[RPBE on rescaled PBEsol geometries] Ni (Fm-3m), step along [010] on the (100) surface, unreconstructed, one layer high, from the vicinal (501) surface with terraces 8.7 Å wide (remark: the same calculation in r2SCAN+rVV10 missed its lab check): step energy per repeat unit along the edge = 315 meV, step energy per unit length = 88.5 meV/Å